Calculated properties

We ran DFT (r2SCAN) on Cr_Si in tetragonal O4SiZn2 (I-42d, no. 122) (1/4 substitution) (remark: doubtful) and found that its ΔE_sub is 3.4 eV.
We ran N12 on Y substituting for Hf in 1T-HfTe2 (P-3m1) (1 in 9) (remark: doubtful) and found that its density of states within about 0.4 eV of the Fermi energy is 0.250 states/eV per atom.
When a neutral Ni vacancy (next to 4 Co, 4 Fe and 4 Ni) in FeCo2PtNi4 (Pmmm) (32-atom cell) is calculated with DFT (r2SCAN), the mean outward relaxation of the nearest neighbours around the defect is -0.023 angstrom and the largest displacement magnitude among host-lattice atoms is 0.035 angstrom.
We ran DFT-LDA on Pd_Pt (4-fold site) in orthorhombic calcium titanium platinum silicide Ca2TiPt3Si4 (C222, no. 21) (1/9 substitution) and found that its density of states within about 0.4 eV of the Fermi energy is 0.497 states/eV per atom.
We ran hybrid DFT (HSE06) on orthorhombic lanthanum copper oxide La2Cu2O5 (Pbam, no. 55) and found that its computed band gap Eg is 0.0 eV.
When cubic Fe5Al8 intermetallic (I-43m, no. 217) is calculated with DFT (r2SCAN), the density of states within about 0.4 eV of the Fermi energy is 0.349 states/eV per atom, the spin polarization P close to the Fermi level is -35.51 % and the max. atomic spin moment ms is 2.186 Bohr magnetons.
We ran DFT (PBEsol) on the (100) surface of orthorhombic magnesium mercury zinc telluride MgHg2Zn2Te5 (Imm2, no. 44) (4.4 Å slab) and found that its IP is 5.1 eV.
We ran DFT (PBEsol) on the (001) surface of monoclinic indium tantalum oxide InTaO4 (C2/m, no. 12) (13.2 Å slab) and found that its specific surface energy is 1.1 J/m^2.
We ran EV93 on Al_Cu (q = 0) (next to 3 Al, 6 Cu and 3 Ni) in rhombohedral NiCu2Al2 intermetallic (R3m, no. 160) (35-atom simulation cell) and found that its density of states within about 0.4 eV of the Fermi energy is 0.476 states/eV per atom.
When Zr_Ti in tetragonal ScTiNi4Al2 intermetallic (P4/mmm, no. 123) (1/4 substitution) is calculated with DFT (r2SCAN), the a-axis length is 4.212 angstrom, the lattice constant c is 5.971 angstrom, the avg. dopant–NN distance (8 neighbors) is 2.610 angstrom and the lattice volume change on a per-atom basis is 1.607 %.
When a neutral Cd-on-Zn antisite (site 1 of 2) in MgCdZn2Te4 (I-4) (40-atom cell, from the pure elements) is calculated with DFT-LDA (remark: doubtful: it includes the strain energy of another functional's geometry), the E_f is 0.0 eV.
We ran PBEsol+DMFT on a sheet of NbTe3 (Cmcm) (1 layer) and found that its computed band gap Eg is 0.0 eV.
We ran WC+SOC on tetragonal calcium yttrium selenide CaYSe2 (P4/mmm, no. 123) and found that its density of states within about 0.4 eV of the Fermi energy is 0.322 states/eV per atom.
When the (110) surface of orthorhombic copper molybdenum oxide CuMoO4 (Cmcm, no. 63) (9.6 Å slab) is calculated with MGGAC (remark: doubtful: differences from other cells or methods may come from unequal k-meshes, smearings or other settings), the max. atomic spin moment ms is 0.707 Bohr magnetons.
When trigonal As2Cs2KNaRb2 (P3m1, no. 156) is calculated with DFT (PBEsol), the mean atomic volume is 39 Å3/atom.
When Cd substituting for Mg in MgY3O (R-3m) (1 in 7) is calculated with DFT-LDA, the density of states within about 0.4 eV of the Fermi energy is 0.718 states/eV per atom.
We ran hybrid DFT (HSE06) on Sn2Ge2SeS5 (P21) and found that its computed band gap Eg is 2.1 eV.
When rhombohedral rubidium dysprosium oxide RbDyO2 (R-3m, no. 166) is calculated with DFT (r2SCAN), the net spin moment is 1.2 μ_B/atom.
We ran HISS+SOC on the (110) surface of tetragonal Zr2Pt2AlBi intermetallic (I-42d, no. 122) (11.2 Å slab) (remark: doubtful: it includes the strain energy of another functional's geometry) and found that its specific surface energy is 1.8 J/m^2.
We ran rVV10 on the (110) surface of cubic ScCu2Al intermetallic (Fm-3m, no. 225) (8.7 Å slab) and found that its density of states within about 0.2 eV of the Fermi energy is 0.577 states/eV per atom.
When Au_Mg (q = 0) in monoclinic Mg2Au3Ag4 intermetallic (C2/m, no. 12) (36-atom cell, μi = μi(pure element)) is calculated with DFT (r2SCAN), the E_f is 0.9 eV.
When a neutral Zr vacancy (17-fold site) in Zr5Sn3N (P63/mcm) (36-atom cell) is calculated with HISS, the density of states within about 0.4 eV of the Fermi energy is 0.423 states/eV per atom.
We ran DFT (PBEsol) on Al substituting for Ni (12-fold site) in TiNi12 (I4/mmm) (1 in 24) and found that its density of states within about 0.4 eV of the Fermi energy is 1.537 states/eV per atom, its spin polarization P close to the Fermi level is -27.67 %, its total spin moment per cell is 6.184 Bohr magnetons and its max. atomic spin moment ms is 0.422 Bohr magnetons.
When hexagonal Sc2FeCo3 intermetallic (P63/mmc, no. 194) is calculated with DFT (r2SCAN) (remark: doubtful), the enthalpy of formation is -0.3 eV atom⁻¹.